Simulation summary

Formula & Space group & Case & Theory & Remark & Result \\
\hline
ZnSe (zinc selenide) & F4̄3m, no. 216 & antiphase boundary on (110), offset in-plane from the ideal structure, free-hole density nh = 10×10²⁰/cm³ & LDA on r2SCAN geometries & not checked against measurements & fault energy per unit area 1561 mJ/m² \\
Pd2Si & P-62m & interstitial Si, Si-Si dumbbell on Si's site, oriented about ⟨001⟩ & RPBE + dilute-defect thermodynamics & not checked against measurements; the crystal distorts easily, so it may depend on the cell; may depend on the cell's size & effective defect formation energy E_f,eff from the local Arrhenius slope of concentration at 300 °C, stoichiometric compound 0.55 eV; effective formation energy at 300 °C with 0.2 at.% excess Pd 1.51 eV; effective formation energy at 300 °C with 0.2 at.% excess Si 0.00 eV \\